{"compound": "orthorhombic ruthenium monoboride", "space_group": "Immm, orthorhombic", "system": "(100) surface, thickness t = 5.8 Å", "method": "MACE-MPA-0 (machine-learned potential)", "surface energy per unit area [J/m2]": 2.5}
{"compound": "rhombohedral CN3Ti2V2", "space_group": "R-3m, rhombohedral", "system": "(11-20) surface, thickness t = 5.9 Å", "method": "r2SCAN", "surface energy per unit area [J/m2]": 2.7}
{"compound": "orthorhombic Cu3Ni", "space_group": "Pmmn, orthorhombic", "system": "(001) surface, thickness t = 8.6 Å", "method": "HSE12s", "remark": "doubtful: it includes the strain energy of another functional's geometry", "surface energy per unit area [J/m2]": 1.4}
{"compound": "Ce2Ni2Sn", "space_group": "Immm", "system": "(001) surface, 3.9 Å film", "method": "PBEsol", "surface energy per unit area [J/m2]": 1.3}
{"compound": "monoclinic Au2La3Si4", "space_group": "C2/m, monoclinic", "system": "(001) surface, thickness t = 8.3 Å", "method": "r2SCAN", "surface energy per unit area [J/m2]": 1.1}
{"compound": "tetragonal AlInMg", "space_group": "P4/nmm, tetragonal", "system": "(100) surface, thickness t = 9.3 Å", "method": "HSE12s", "remark": "doubtful: it includes the strain energy of another functional's geometry", "surface energy per unit area [J/m2]": 0.6}
{"compound": "SrSbS2I", "space_group": "P21/m", "system": "(110) surface, 4.2 Å film", "method": "PBEsol", "surface energy per unit area [J/m2]": 0.2}
{"compound": "Ti5VIr6", "space_group": "Immm", "system": "(001) surface, 12.1 Å film", "method": "r2SCAN", "surface energy per unit area [J/m2]": 2.6}
{"compound": "orthorhombic Ge2YZn2", "space_group": "Cmcm, orthorhombic", "system": "(110) surface, thickness t = 7.8 Å", "method": "PET-OMat-S (machine-learned potential)", "surface energy per unit area [J/m2]": 1.0}
{"compound": "orthorhombic Al5Cu2Ir2Ni", "space_group": "Amm2, orthorhombic", "system": "(010) surface, thickness t = 4.2 Å", "method": "r2SCAN+rVV10", "remark": "doubtful: it includes the strain energy of another functional's geometry", "surface energy per unit area [J/m2]": 1.9}
{"compound": "hexagonal PtSnY", "space_group": "P-62m, hexagonal", "system": "(10-10) surface, thickness t = 6.4 Å", "method": "SOGGA", "remark": "doubtful: it includes the strain energy of another functional's geometry", "surface energy per unit area [J/m2]": 1.5}
{"compound": "tetragonal LaNRh2Si2", "space_group": "I4/mmm, tetragonal", "system": "(100) surface, thickness t = 8.0 Å", "method": "r2SCAN", "surface energy per unit area [J/m2]": 1.9}